* intermetallic CuZn15 [P-6m2], neutral interstitial O atom (O_i), 48-atom cell: WC N(E) within ~0.4 eV of EF 0.185 states/eV per atom
* InGa3NAs3 [Pm], neutral As vacancy (V_As) (next to 2 Ga and 2 In), 32-atom cell: PBEsol N(E) within ~0.4 eV of EF 0.157 states/eV per atom
* MnNiS4 [C2/m]: vdW-DF-cx N(E) within ~0.4 eV of EF 0.457 states/eV per atom, spin polarisation near the Fermi level -23.03 %, max. atomic spin moment ms 2.450 Bohr magnetons
* calcium hafnium niobium nitride Ca4HfNb3N8 [R-3m], neutral Nb-on-Ca antisite (Nb_Ca) (site 1 of 2), 32-atom cell: r2SCAN N(E) within ~0.4 eV of EF 0.324 states/eV per atom
* Au3Cu7Ga4 [P-1], neutral Au-on-Ga antisite (next to 4 Au and 6 Cu), 28-atom cell: PBEsol N(E) within ~0.4 eV of EF 0.295 states/eV per atom
* aluminum zirconium carbide Al4Zr2C5 [R-3m], N substitutional on C (N_C) (next to 5 Al), 1 in 15: r2SCAN N(E) within ~0.4 eV of EF 0.090 states/eV per atom
* Ag5Cu4 [R3]: vdW-DF-C09 N(E) within ~0.4 eV of EF 0.279 states/eV per atom
* intermetallic Ti2Al [P6_3/mmc], neutral Ti-on-Al antisite (Ti_Al), 36-atom cell: r2SCAN+rVV10 N(E) within ~0.4 eV of EF 0.979 states/eV per atom
* Sn2Si6C7Ge [Cm], neutral Ge-on-Sn antisite (Ge_Sn) (site 1 of 2), 32-atom cell: OFR2 N(E) within ~0.4 eV of EF 0.069 states/eV per atom
* intermetallic ScCo4Zn [F-43m], neutral Zn vacancy (V_Zn), 24-atom cell: r2SCAN+rVV10 N(E) within ~0.4 eV of EF 0.857 states/eV per atom, spin polarisation near the Fermi level -57.40 %, total spin magnetic moment of the cell 23.42 Bohr magnetons, max. atomic spin moment ms 1.812 Bohr magnetons
* intermetallic U2Rh2In [P4/mbm], Pt substitutional on Rh (Pt_Rh), 8.33% Pt: r2SCAN N(E) within ~0.4 eV of EF 1.243 states/eV per atom, spin polarisation near the Fermi level 50.07 %, total spin magnetic moment of the cell 26.08 Bohr magnetons, max. atomic spin moment ms 2.076 Bohr magnetons
* intermetallic Mo7Cr [R-3m]: LDA N(E) within ~0.4 eV of EF 0.761 states/eV per atom